Crystal  Space group  Case  Functional  Result
InGaSe2  P3m1, no. 156  two-dimensional crystal, 2L  PBE+D3(BJ)  average nearest-neighbour interatomic distance 2.573 Å; thickness d from the bottommost to the topmost atom 13.30 Å; mean interlayer distance 8.179 Å
tetragonal tungsten silicide  -  (001) facet, 11.7 Å slab  DFT (PBEsol)  average nearest-neighbour interatomic distance 2.557 Å; extent of the slab's atomic coordinates along the surface normal 10.28 Å; shortest interatomic distance d_min 2.528 Å